Simulation summary

crystal  symmetry  theory  computed band gap [eV]
C28H28N2O8  P-1  HSE  3.78
C6H8GdNO9S  P-1  HSE  4.02